Calculated properties

Compound	Symmetry	Case	Method	Computed VBM–CBM gap [eV]	lab value
Sc2ZnSb4	P-4m2	+1.6% biaxial strain in the (001) plane	DFT-PBEsol	0.00	-
chalcopyrite CuGaS<sub>2</sub>	I-42d, no. 122	-1% uniaxial strain along [110]	hybrid DFT (HSE06)	2.23	unstrained CuGaS2 (chalcopyrite, I-42d): band gap = 2.5 eV (298 K, direct)
Y<sub>4</sub>Bi<sub>2</sub>Se<sub>9</sub>	P-1, no. 2	-	rev-vdW-DF2	1.45	-
W<sub>2</sub>Ni	I4/mcm, no. 140	-	DFT-PBEsol	0.00	-
Ni<sub>2</sub>W<sub>2</sub>S<sub>3</sub>Se<sub>5</sub>	P3m1, no. 156	on the lattice of Sn2W2S3Se5	hybrid DFT (HSE06)	0.00	-
KAlSe<sub>2</sub>	I-42d, no. 122	at 6 GPa	hybrid DFT (HSE06)	3.82	-
V<sub>2</sub>Au	C2/m, no. 12	+1% biaxial strain in the (100) plane	HISS	0.00	-
Fe<sub>3</sub>Co<sub>4</sub>Sn<sub>2</sub>	P-3m1, no. 164	on the lattice of Fe3Co4Ge2	EV93	0.00	-